Simulation summary

TaCu$_3$Te$_2$Se$_2$ (space group Cmm2), (010) surface | DFT-r2SCAN | surface energy: 0.57 J/m²
ZrCuLiTe$_3$ (space group C2/m), (10$\bar{1}$) surface | DFT-r2SCAN | surface energy: 0.17 J/m²